First-principles data

Q: What does rev-vdW-DF2 give for yttrium(III) nitride (YN) (space group Fm$\bar{3}$m) (in the LuN lattice)?
A: The N(E) within ~0.2 eV of E$_{F}$ is 0.027 states/eV per atom.

Q: What does PET-OMAD-S+D3(BJ) (machine-learned potential) give for YIn2Al2N5 (space group Cm)?
A: The volume is 13.4 A^3/atom.

Task: estimate the PBE0 result for lead(II) titanate (PbTiO$_{3}$) (space group Amm2) ((001) in-plane biaxial strain of +2%, no out-of-plane cell relaxation).
Answer: calculated E$_{g}$ 4.30 eV

Task: estimate the HSE06@PBE result for BaO$_{6}$SrZr$_{2}$ (space group Pmm2).
Answer: calculated E$_{g}$ 5.14 eV